{"compound": "atomic H adsorbed on Al-terminated RuAl(100) precovered with 2.5 acac per nm²", "system": "1.61 nm² cell, acac: acetylacetonate", "method": "rev-vdW-DF2", "shortest bond from adsorbate H to surface Al [Å]": 1.64}